Relaxed structures from a DFT study of the reaction AlCl3* → AlCl2* + Cl* on Al/Ni-terminated NiAl(110) precovered with 8.5 CO per nm²

They can include metastable forms and reference structures, such as a clean host or a free molecule. Learned potentials proposed many of the starting structures, and made any amorphous part.

A slab (Al32C8Ni32O8), relaxed in rev-vdW-DF2 with the first 32 atoms held:
80
Lattice="9.9787 0 0 -3.3262 9.408 0 0 0 25" pbc="T T F"
Ni 0 0 6
Al 2.495 0 6
Ni 4.989 0 6
Al 7.484 0 6
Al -0.832 2.352 6
Ni 1.663 2.352 6
Al 4.158 2.352 6
Ni 6.652 2.352 6
Ni -1.663 4.704 6
Al 0.832 4.704 6
Ni 3.326 4.704 6
Al 5.821 4.704 6
Al -2.495 7.056 6
Ni 0 7.056 6
Al 2.495 7.056 6
Ni 4.989 7.056 6
Al 0.832 1.176 8.037
Ni 3.326 1.176 8.037
Al 5.821 1.176 8.037
Ni 8.316 1.176 8.037
Ni 0 3.528 8.037
Al 2.495 3.528 8.037
Ni 4.989 3.528 8.037
Al 7.484 3.528 8.037
Al -0.832 5.88 8.037
Ni 1.663 5.88 8.037
Al 4.158 5.88 8.037
Ni 6.653 5.88 8.037
Ni -1.663 8.232 8.037
Al 0.832 8.232 8.037
Ni 3.326 8.232 8.037
Al 5.821 8.232 8.037
Ni 1.663 2.352 10.036
Ni 6.653 2.352 10.036
Ni 0 7.056 10.024
Ni 4.989 7.056 10.023
Al -0.831 2.351 10.081
Al 4.159 2.351 10.081
Ni -1.657 4.707 10.084
Al 0.837 4.705 10.083
Ni 3.333 4.707 10.084
Al 5.826 4.706 10.083
Al -2.494 7.055 10.086
Al 2.495 7.055 10.086
Al -0.835 9.406 10.083
Ni 1.658 9.404 10.084
Al 4.154 9.406 10.083
Ni 6.648 9.404 10.083
Al 0.847 1.203 12.056
Al 5.836 1.204 12.056
Al 2.484 3.498 12.056
Al 7.473 3.498 12.056
Al -0.799 5.912 12.06
Al 4.191 5.912 12.06
Al 0.803 8.197 12.06
Al 5.792 8.197 12.06
Ni 3.357 1.148 12.211
Ni 8.346 1.149 12.211
Ni -0.025 3.552 12.21
Ni 4.963 3.553 12.21
Ni 1.716 5.849 12.22
Ni 6.705 5.849 12.221
Ni -1.711 8.26 12.22
Ni 3.279 8.26 12.219
C 3.487 1.052 13.974
C 8.472 1.054 13.975
C -0.151 3.645 13.975
C 4.835 3.648 13.974
C 1.903 5.722 13.977
C 6.893 5.722 13.978
C -1.898 8.388 13.977
C 3.091 8.387 13.976
O 3.573 0.987 15.124
O 8.555 0.99 15.124
O -0.234 3.71 15.124
O 4.75 3.715 15.123
O 2.03 5.639 15.122
O 7.021 5.638 15.122
O -2.027 8.472 15.121
O 2.963 8.47 15.121
